Mo(110)-(2×1)-O (θ = 1/2, 3-fold hollow sites), surface Mo atom (bonded to H, 2 O and 10 Mo; 1.1 Å below the adsorbate-free surface's top heavy atom) beside reacted B2H6 (split into B2H5 (on Mo and O) and H (on Mo)), θ = 0.89 nm⁻² by r2SCAN on r2SCAN+rVV10 geometries (remark: other products may be lower) => Bader charge of Mo (ground state) 0.75 e, Bader charge of Mo (with the core hole, counting its charge) 0.28 e